First-principles data

LiK2Rb2F5 [C2/m] by PBEsol => electron effective mass 0.55 m0
KRb3Br2Cl2F4 [Amm2] by LDA => electron effective mass 1.12 m0
Mg3BeS4 [R-3m, No. 166] by r2SCAN+D4 => electron effective mass 0.39 m0
Cs6Au2IBr3 [C2] by PBEsol => electron effective mass 0.60 m0
KNaNb2O6 [R3m, No. 160] by r2SCAN+D3(BJ)-ATM => electron effective mass 0.74 m0
Ca6S5Te [C2/m, No. 12] by PBEsol (remark: doubtful) => electron effective mass 0.40 m0
SbInF6 [R-3, No. 148] by HSE06 (remark: doubtful: it relaxed to a cell whose proportions differ from the given one's by over 8%) => electron effective mass 0.50 m0
Sr2SbBr [I4_1/amd, No. 141] by optB88-vdW => electron effective mass 0.17 m0
K2Pb2Se3 [C2/m] by r²SCAN => electron effective mass 0.68 m0
BaSr3Li4Sb4 [C2/m] by HSE06 (remark: doubtful) => electron effective mass 0.36 m0
KTaF6 [R-3m] by r²SCAN => electron effective mass 6.20 m0
Ga3Al2AsSb4 [Imm2] by r2SCAN+D4 (remark: doubtful) => electron effective mass 0.06 m0
CsYCdI6 [P312, No. 149] by r2SCAN+SOC => electron effective mass 0.79 m0
HfPbSi2O8 [I-4m2] by PBEsol => electron effective mass 0.35 m0
Pb3Ge4S3Se4 [R3m, No. 160] by r²SCAN => electron effective mass 0.31 m0
CuAg2C3N3S3 [Cm, No. 8] by HSE03 => electron effective mass 0.56 m0
PbCuAgGeS3Se [P1] by HSE06 (remark: doubtful) => electron effective mass 0.39 m0
Ba4Tl3InAs4 [Cm, No. 8] by HSE06 (remark: doubtful) => electron effective mass 0.65 m0
Cd2Zn4SeTe5 [P3m1] by PBEsol (remark: doubtful: the gap is so narrow that the bands may be inverted) => electron effective mass 0.07 m0
Ba2CaS3 [Immm, No. 71] by v2-sregTM (remark: doubtful) => electron effective mass 0.44 m0
Ca2AlBiO6 [I4/m, No. 87] by TASK => electron effective mass 0.49 m0
Al2PAs [P21/m] by GAM (remark: doubtful) => electron effective mass 0.24 m0
Pt4S7Te [R3m, No. 160] by LDA => electron effective mass 0.56 m0
KNaYScS4 [P2/m, No. 10] by r2SCAN+D3(BJ) (remark: doubtful) => electron effective mass 0.69 m0